First-principles data

hcp elemental iron (#194), substitutional Ge (Ge_Fe), site fraction 1/36 / DFT (PBEsol) (remark: doubtful: it relaxed to a cell whose proportions differ from the given one's by over 8%) / density of states within about 0.4 eV of the Fermi level 1.207 states/eV per atom / spin polarisation near the Fermi level 0.96 % / net spin moment of the cell 3.799 μB / largest spin moment on one atom 1.027 μB
BaScP2O8 (#164), Se-on-P substitution (Se_P), site fraction 1/6 / HLE17 / density of states within about 0.4 eV of the Fermi level 0.663 states/eV per atom
Au4Ga3Sn3 (P3m1), Cd substituting for Ga (site 1 of 3), 16.7% Cd / SCAN+rVV10 / density of states within about 0.4 eV of the Fermi level 0.327 states/eV per atom
Mg2Ni3B (#166) / DFT-LDA / density of states within about 0.4 eV of the Fermi level 0.475 states/eV per atom
HfPd6Al (#123), Zn-on-Pd substitution (Zn_Pd) (next to 4 Hf and 8 Pd), site fraction 1/24 / DFT (PBEsol) / density of states within about 0.4 eV of the Fermi level 0.237 states/eV per atom
Ti2CuSn (#123) / HSE12s / density of states within about 0.4 eV of the Fermi level 0.703 states/eV per atom
HfZrNb2N4 (P3m1) / hybrid DFT (HSE06) / density of states within about 0.4 eV of the Fermi level 0.178 states/eV per atom
K2MgCoH6 (P-3), neutral H vacancy, 30-atom cell / optB88-vdW / density of states within about 0.4 eV of the Fermi level 0.233 states/eV per atom
La3N2S (#164), neutral N vacancy (V_N), 24-atom host supercell / DFT-LDA / density of states within about 0.4 eV of the Fermi level 0.381 states/eV per atom
AgCu3Al6 (#156) / optB88-vdW / density of states within about 0.4 eV of the Fermi level 0.281 states/eV per atom
AuCu (#51) / HSEsol / density of states within about 0.4 eV of the Fermi level 0.216 states/eV per atom
SrPd6Sb4 (#187) / DFT (r2SCAN) / density of states within about 0.4 eV of the Fermi level 0.440 states/eV per atom
L21 FeCo2Ga, Ag-on-Ga substitution (Ag_Ga), site fraction 1/8 / DFT (PBEsol) / density of states within about 0.4 eV of the Fermi level 0.516 states/eV per atom / spin polarisation near the Fermi level -7.49 % / net spin moment of the cell 38.79 μB / largest spin moment on one atom 2.762 μB
TaMoS2Te2, sheet / hybrid DFT (HSE06) / density of states within about 0.4 eV of the Fermi level 0.397 states/eV per atom
Pd4Au3In2 (#12) / hybrid DFT (HSE06) / density of states within about 0.4 eV of the Fermi level 0.251 states/eV per atom
TiTaW2Mo4 (#166) / r²SCAN+rVV10 / density of states within about 0.4 eV of the Fermi level 0.618 states/eV per atom